The band of the Si-H stretch of SiH2 bonded to Ge and Si (2 modes per cell) at the reacting site after the step Si2H6(g) → Si2H5* + H* (at two bonded surface atoms (bare Ge and bare Ge)) on Si(110) surface with all other sites capped by H (cell covering 1.3 square nanometres) was studied in DFT (PBEsol) (remark: not checked against measurements; the product may have lower forms; rough, from few k-points), where its total in-plane IR intensity per cell (both components added) equals 130 km/mol. The band of the torsion of OH bonded to Si (one mode per cell) at the reacting site after the step O-HfCl3* + N2H4 → O-HfCl2(NHNH2)* + HCl (earlier: HfCl4 binds at O-H and loses Cl as HCl) on α-cristobalite SiO2(101) surface with 4.9 single silanol groups per nm² (cell covering 1.6 square nanometres) was studied in r2SCAN+rVV10 (remark: not checked against measurements; the product may have lower forms), where its infrared band strength per cell for out-of-plane polarisation equals 3.5 km/mol.